Calculated properties

coincidence interface of Cu(111) with N-terminated TiN(111), 4:3 coincidence cell, rotation angle 30°, TiN strained by -2.4% and -2.4%; r2SCAN (remark: not checked against measurements; an idealized interface); work of cleaving inside the Cu, leaving its interfacial layer attached: 3.47 J/m²
coincidence interface of Cu(111) with Ta-terminated rock-salt TaN(111), 13:9 coincidence cell, rotation angle 13.9°, TaN strained by -2.3% and -2.3%; r2SCAN (remark: not checked against measurements; an idealized interface; the partner has distorted); work of cleaving inside the Cu, leaving its interfacial layer attached: 2.90 J/m²
coherent interface of Cu(111) with two sheets of h-BN, 1:1 coincidence cell, rotation angle 0°, BN strained by 0.7% and 0.7%; r2SCAN+rVV10 (remark: not checked against measurements; an idealized interface); work of cleaving inside the Cu, leaving its interfacial layer attached: 3.28 J/m²